At the r2SCAN+rVV10 level, the band of the Hf-O stretch of O bonded to Hf and Mg (mixed with the Mg-O stretch of O bonded to Hf and Mg; one mode per cell) at the reacting site after the step Mg-O-H* + HfCl4 → Mg-O-HfCl3* + HCl (earlier: MgCp2 binds at O-H and loses Cp as CpH, then H2O replaces the grafted group's Cp with OH, releasing CpH) on α-cristobalite SiO$_2$(101) surface with 4.9 single silanol groups per nm² (computational cell 1.6 nm² in area) (remark: not checked against measurements; the product may have lower forms) shows an IR intensity per cell with the field normal to the surface of 86 km/mol.